* hydroxylated (101) face of α-cristobalite SiO₂ with 4.9 OH nm⁻² present as single silanols, band of the antisymmetric deformation of CH3 bonded to Hf (2 modes per cell) at the reacting site after the step O-H* + HfCp2Me2 → O-Hf(C5H5)2Me* + CH4, 1.6 nm² per periodic cell: DFT (PBEsol) (remark: such values missed their lab check in r2SCAN+rVV10; the product may have lower forms) harmonic freq. (intensity-weighted avg.) 1384 cm^-1